LAK on r2SCAN geometries predicts that a Zn atom (bonded to 4 O; 3.44 Å from the defect) at interstitial H (charge -1; as a hydroxyl; nearest metals Zn at 2.4 Å, Ga at 2.5 Å, Zn at 3.0 Å, In at 3.2 Å and Ga at 3.3 Å) in amorphous In-Ga-Zn-O (In:Ga:Zn = 4:2:3) (remark: such values missed their lab check; a learned potential made the glass; it may ionize in a larger cell; metals trap two of the electrons, and in HSE06 such forms are almost never as stable as charge +1; includes a lasting rearrangement of the glass) has a nuclear quadrupole coupling constant C_Q of ⁶⁷Zn of 27.5 MHz.
r²SCAN predicts that a Zn atom (bonded to 4 O at 1.88 to 2.20 Å) in low-density a-InGaZnO$_{4}$ (ρ = 5.53 g/cm³) (quenched structure 2, no defects) (remark: such values missed their lab check; a learned potential made the glass) has a nuclear quadrupole coupling constant C_Q of ⁶⁷Zn of 28.6 MHz and an asymmetry η$_{Q}$ of the quadrupole coupling tensor of 0.73.
LAK on r2SCAN geometries gives a Zn atom (neighbours O at 1.94, 1.96, 1.98 and 2.06 Å; nearest metal Zn at 2.92 Å; 2.43 Å from the defect) at interstitial H (charge +1; as a hydroxyl; nearest metals Zn at 2.4 Å, Zn at 2.5 Å, In at 2.5 Å, Zn at 2.5 Å and Ga at 2.6 Å) in amorphous In-Ga-Zn oxide (In:Ga:Zn = 5:1:6) (remark: such values missed their lab check; a learned potential made the glass; the sign means little, as η is near 1) a nuclear quadrupole coupling constant C_Q of ⁶⁷Zn of -15.5 MHz and an asymmetry η$_{Q}$ of the quadrupole coupling tensor of 0.99.
LAK on r2SCAN geometries gives a Zn atom (bonded to 4 O; to 3 O without the defect; 2.54 Å from the defect) at interstitial H (charge -1; as a hydroxyl; nearest metals Zn at 2.3 Å, In at 2.5 Å, Zn at 2.5 Å, In at 2.6 Å and Ga at 2.7 Å) in amorphous In-Ga-Zn-O (In:Ga:Zn = 2:1:2) (remark: such values missed their lab check; a learned potential made the glass; it may ionize in a larger cell; metals trap two of the electrons, and in HSE06 such forms are almost never as stable as charge +1; includes a lasting rearrangement of the glass) a nuclear quadrupole coupling constant C_Q of ⁶⁷Zn of 19.9 MHz.
LAK on r2SCAN geometries predicts that a Zn atom (bonded to 4 O; 3.30 Å from the defect) at an O vacancy (charge +2; the missing O was bonded to 1 In and 3 Zn; nearest metals Zn at 2.2 Å, Zn at 2.6 Å, In at 2.7 Å, Zn at 2.7 Å and Zn at 3.3 Å) in amorphous In-Ga-Zn oxide (In:Ga:Zn = 3:1:1) (remark: such values missed their lab check; a learned potential made the glass) has a nuclear quadrupole coupling constant C_Q of ⁶⁷Zn of -16.3 MHz.
HSE06 on r2SCAN geometries predicts that a Zn atom (bonded to 4 O; 3.60 Å from the defect) at an O vacancy (charge +2; the missing O was bonded to 2 Ga and 1 Zn; nearest metals Zn at 2.6 Å, Ga at 3.0 Å, Zn at 3.1 Å, Ga at 3.1 Å and In at 3.1 Å) in amorphous In-Ga-Zn oxide (In:Ga:Zn = 1:1:4) (remark: such values missed their lab check; a learned potential made the glass; includes a lasting rearrangement of the glass) has a nuclear quadrupole coupling constant C_Q of ⁶⁷Zn of 13.7 MHz.
HSE06 on r2SCAN geometries gives a Zn atom (bonded to 4 O at 1.92 to 2.04 Å) in amorphous In-Zn oxide (In:Zn = 1:5) (defect-free, quenched sample 1) (remark: such values missed their lab check; a learned potential made the glass) a nuclear quadrupole coupling constant C_Q of ⁶⁷Zn of -22.2 MHz.
HSE06 on r2SCAN geometries gives a Zn atom (bonded to 5 O; to 4 O without the defect; 3.62 Å from the defect) at an O vacancy (charge 0; the missing O was bonded to 2 In and 3 Zn; nearest metals Zn at 2.0 Å, In at 2.0 Å, Zn at 2.1 Å, In at 2.2 Å and Zn at 2.5 Å) in a-In-Zn-O (cation ratio In:Zn = 1:2) (remark: such values missed their lab check; a learned potential made the glass; it may ionize in a larger cell) a nuclear quadrupole coupling constant C_Q of ⁶⁷Zn of -11.9 MHz.
r²SCAN predicts that a Zn atom (bonded to 4 O; 3.51 Å from the defect) at interstitial H (charge -1; as H on metal; nearest metals Zn at 1.7 Å, Zn at 1.7 Å, In at 2.6 Å, Zn at 2.8 Å and Zn at 3.0 Å) in a-In-Zn-O (cation ratio In:Zn = 1:3) (remark: such values missed their lab check; a learned potential made the glass; usually not the lowest form at this charge; includes a lasting rearrangement of the glass) has a nuclear quadrupole coupling constant C_Q of ⁶⁷Zn of 12.5 MHz and an asymmetry η$_{Q}$ of the quadrupole coupling tensor of 0.34.
LAK on r2SCAN geometries gives a Zn atom (bonded to 4 O at 1.93 to 2.15 Å) in amorphous In-Ga-Zn oxide (In:Ga:Zn = 2:2:1) (defect-free, quenched sample 7) (remark: such values missed their lab check; a learned potential made the glass) a nuclear quadrupole coupling constant C_Q of ⁶⁷Zn of 23.8 MHz.
r²SCAN gives a Zn atom (bonded to 4 O; 3.96 Å from the defect) at interstitial H (charge +1; as a hydroxyl; nearest metals Zn at 2.5 Å, In at 2.5 Å, Zn at 2.8 Å, In at 2.8 Å and Zn at 2.8 Å) in amorphous In-Ga-Zn-O (In:Ga:Zn = 1:3:6) (remark: such values missed their lab check; a learned potential made the glass) a nuclear quadrupole coupling constant C_Q of ⁶⁷Zn of 23.2 MHz and an asymmetry η$_{Q}$ of the quadrupole coupling tensor of 0.70.
HSE06 on r2SCAN geometries predicts that a Zn atom (with a share of the trapped electrons; neighbours O at 1.97, 2.00 and 2.01 Å; nearest metal In at 2.53 Å; 2.34 Å from the defect) at an O vacancy holding one H (charge -1; as H on metal; the missing O was bonded to 1 In, 1 Ga and 2 Zn; nearest metals Zn at 2.1 Å, In at 2.3 Å, Zn at 2.3 Å, Ga at 2.5 Å and Ga at 3.4 Å) in amorphous In-Ga-Zn-O (In:Ga:Zn = 1:1:2) (remark: such values missed their lab check; a learned potential made the glass; metals trap two of the electrons, and in HSE06 such forms are almost never as stable as charge +1; includes a lasting rearrangement of the glass) has a nuclear quadrupole coupling constant C_Q of ⁶⁷Zn of 18.4 MHz and an asymmetry η$_{Q}$ of the quadrupole coupling tensor of 0.33.
LAK on r2SCAN geometries gives a Zn atom (bonded to 3 O and 1 H; to 4 O without the defect; 1.72 Å from the defect) at an O vacancy holding one H (charge +1; as H on metal; the missing O was bonded to 1 In, 1 Ga and 2 Zn; nearest metals Zn at 2.0 Å, Zn at 2.0 Å, In at 2.5 Å, Ga at 2.9 Å and Ga at 3.2 Å) in amorphous In-Ga-Zn-O (In:Ga:Zn = 3:1:2) (remark: such values missed their lab check; a learned potential made the glass) a nuclear quadrupole coupling constant C_Q of ⁶⁷Zn of -17.4 MHz.
LAK on r2SCAN geometries predicts that a Zn atom (bonded to 4 O; 3.48 Å from the defect) at an O vacancy (charge +2; the missing O was bonded to 1 In and 2 Ga; nearest metals Ga at 2.2 Å, In at 2.3 Å, Ga at 2.4 Å, Ga at 3.4 Å and Zn at 3.5 Å) in amorphous In-Ga-Zn oxide (In:Ga:Zn = 2:3:1) (remark: such values missed their lab check; a learned potential made the glass) has a nuclear quadrupole coupling constant C_Q of ⁶⁷Zn of 29.6 MHz.
HSE06 on r2SCAN geometries gives a Zn atom (bonded to 4 O; 3.02 Å from the defect) at an O vacancy holding two H (charge 0; as two H on metals; the missing O was bonded to 1 Ga and 3 Zn; nearest metals Zn at 1.6 Å, Ga at 1.9 Å, Zn at 1.9 Å, Zn at 3.0 Å and Zn at 3.2 Å) in a-Ga-Zn-O (cation ratio Ga:Zn = 1:2) (remark: such values missed their lab check; a learned potential made the glass) a nuclear quadrupole coupling constant C_Q of ⁶⁷Zn of -27.9 MHz.
LAK on r2SCAN geometries gives a Zn atom (bonded to 4 O at 1.93 to 2.06 Å) (the lower in coupling of 2 such) in a-Ga-Zn-O (cation ratio Ga:Zn = 1:5) (quenched structure 1, no defects) (remark: such values missed their lab check; a learned potential made the glass) a nuclear quadrupole coupling constant C_Q of ⁶⁷Zn of -15.0 MHz.
HSE06 on r2SCAN geometries predicts that a Zn atom (bonded to 3 O; to 4 O without the defect; 1.61 Å from the defect) at an O vacancy (charge 0; the missing O was bonded to 2 In and 2 Zn; nearest metals Zn at 1.6 Å, In at 1.7 Å, In at 2.4 Å, Zn at 2.4 Å and Zn at 3.7 Å) in amorphous In-Ga-Zn-O (In:Ga:Zn = 2:1:3) (remark: such values missed their lab check; a learned potential made the glass) has a nuclear quadrupole coupling constant C_Q of ⁶⁷Zn of -12.7 MHz.